Computed values

At the HSE06 level, a Bi dopant on a Ge site (4-fold site) in strontium magnesium rhodium germanide (Sr2MgRh4Ge3) (space group C222) (substitution level 1/9) shows a substitution energy of 0.3 eV.
According to PET-OMAD-S+D3(BJ) (machine-learned potential), beryllium cadmium telluride (Be4CdTe5) (space group I-4m2) has a volume of 23 Å³ per atom.
At the PBEsol level, TaCo3Al2 intermetallic (space group P4/mmm) (remark: doubtful: the average over energy may be far from the value at the Fermi level itself, and can even change the other way) shows a density of states within about 0.4 eV of the Fermi level of 0.583 states/eV per atom.
According to r2SCAN, HfZr3Co4Zn2 (space group C2) has a volume of 15 Å³ per atom.
According to HSEsol, Se substituting for S (site 3 of 5) in a sheet of Mo3S5Te (1 in 15) (remark: doubtful) has an electron affinity of 3.6 eV.
At the SCAN0 level, a neutral missing P atom (next to 3 Al and 1 In) in indium aluminum phosphide (In2AlP3) (space group P2_1) (24-atom supercell) shows a computed widest gap near the Fermi level of 0.605 eV and a computed gap between filled and empty levels of 0.000 eV.
At the r2SCAN level, a film with its surfaces parallel to the (11-20) planes of Ag5Al intermetallic (film thickness ~9 Å, {110}-oriented with respect to the parent cubic axes, Au in place of the outermost Ag) shows a computed band gap of 0.0 eV.
According to r2SCAN, a Ta dopant on a Sc site in MgScRhIn3 intermetallic (space group Pmma) (substitution level 1/4) has a substitution energy of 3.0 eV.
According to r2SCAN+SOC, neutral antisite Sb on the Pd sublattice (site 4 of 5) in palladium copper antimonide (Pd12CuSb3) (space group P4/mmm) (32-site supercell, all Δμ = 0 relative to the elemental phases) (remark: doubtful: it includes the strain energy of another functional's geometry) has a formation energy of 0.0 eV.
According to r2SCAN+SOC, the (010) facet of calcium platinum silicide (CaPtSi) (space group Pnma) (d_slab = 4.3 Å) (remark: doubtful: it includes the strain energy of another functional's geometry) has a surface energy of 0.9 J/m².
At the OFR2 level, Ge substituting for Si (4-fold site) in IrNiSi4 (space group R-3m) (1 in 16) (remark: doubtful: it includes the strain energy of another functional's geometry) shows a substitution energy of 0.6 eV.
According to BEEF-vdW, Zr3Ir2AuAl3 intermetallic (space group P-62m) has a computed band gap of 0.0 eV.